Simulation summary

When a (010)-oriented MgZn<sub>3</sub>S<sub>4</sub> surface (Cm) (3.8 Å thick film) is calculated with r²SCAN+D3(BJ), the CBM depth below vacuum is 2.9 eV.